First-principles data

crystal & symmetry & case & theory & remark & top optical phonon [cm⁻¹] \\
\hline
Ti$_3$AsO$_2$ & P$\bar{3}$m1 & - & HISS & without LO-TO splitting & 439 \\
Nb$_2$Co$_3$Ag$_2$ & R3m & - & MACE-MPA-0 (machine-learned potential) & without LO-TO splitting & 190 \\
Pt$_5$Zn$_3$ & Pbam & - & PBEsol & without LO-TO splitting & 221 \\
VW$_4$C$_3$ & I4/mcm & - & PET-OMAD-S (machine-learned potential) & without LO-TO splitting & 686 \\
BaB2O4 & R3c & +2% uniaxial strain along [0001] & PBEsol & without LO-TO splitting & 1517 \\
Ba$_2$SbBr & R$\bar{3}$m & - & PBEsol+D3(BJ) & without LO-TO splitting & 116 \\
Ru$_3$Rh$_2$Co$_7$ & P3m1 & - & PET-OMat-S (machine-learned potential) & without LO-TO splitting & 276 \\
LaGdO3 & P2/c & - & PBEsol & without LO-TO splitting & 540 \\
LaYCu2Ni2 & P-3m1 & - & PET-OMat-S (machine-learned potential) & without LO-TO splitting & 223 \\
Ge$_7$SSe$_5$Te & R3m & - & PET-OMAD-S (machine-learned potential) & without LO-TO splitting & 240 \\
Pb2ZnSnTe4 & R3m & - & PET-OMAD-S (machine-learned potential) & without LO-TO splitting & 139 \\
PtCo$_2$PdNi$_4$ & P$\bar{4}$m2 & - & EAM (force field) & without LO-TO splitting & 282 \\
C11H12FIN4O3 & P1 & - & r2SCAN+D3(BJ) & without LO-TO splitting & 3726 \\
VNi$_5$ & C2/m & - & PET-OMat-S (machine-learned potential) & without LO-TO splitting & 275 \\
BaCaAsBr & R-3m & - & PBEsol & without LO-TO splitting & 202 \\
PbZn2O3 & Immm & - & PBEsol & without LO-TO splitting & 535 \\
LiSr$_2$AgO$_4$ & P4/mmm & - & vdW-DF2 & without LO-TO splitting & 513 \\
Ti$_3$Cr$_5$ & Im$\bar{3}$m & - & PET-OMat-S (machine-learned potential) & without LO-TO splitting & 281 \\
SrCd$_6$Zn$_4$ & P$\bar{6}$m2 & - & PBEsol & without LO-TO splitting & 168 \\
YGa$_3$ & Pm$\bar{3}$m & - & PBEsol & without LO-TO splitting & 212 \\
RbPaF6 & Cmme & - & rVV10 & without LO-TO splitting & 540 \\
Zn3Hg3S4Te2 & P3m1 & - & Stillinger-Weber (force field) & without LO-TO splitting & 442 \\
TiNbMn$_4$ & F$\bar{4}$3m & - & MACE-MPA-0 (machine-learned potential) & without LO-TO splitting & 296 \\
CuRuTa2 & P4/mmm & - & PET-OMat-S (machine-learned potential) & without LO-TO splitting & 171 \\
TiFePd$_2$ & I4/mmm & - & PBEsol & without LO-TO splitting & 241 \\
Hf$_2$Zr$_2$TiS$_{10}$ & R3m & - & MACE-MPA-0 (machine-learned potential) & without LO-TO splitting & 335 \\
HgCdSTe & R3m & - & rev-vdW-DF2 & without LO-TO splitting & 246 \\
SnPdTe3Se & P3m1 & - & PBEsol & without LO-TO splitting & 180 \\
Al$_4$P$_3$Bi & I$\bar{4}$2m & - & PET-OMAD-S (machine-learned potential) & without LO-TO splitting & 422 \\
RuPt$_2$NiAl$_4$ & Cmmm & - & PET-OMat-S (machine-learned potential) & without LO-TO splitting & 390 \\
Li$_2$SiSe$_3$ & Cmc2$_1$ & - & PET-OMAD-S (machine-learned potential) & without LO-TO splitting & 468 \\
Co$_7$Pd$_2$ & P$\bar{3}$1m & - & EAM (force field) & without LO-TO splitting & 269 \\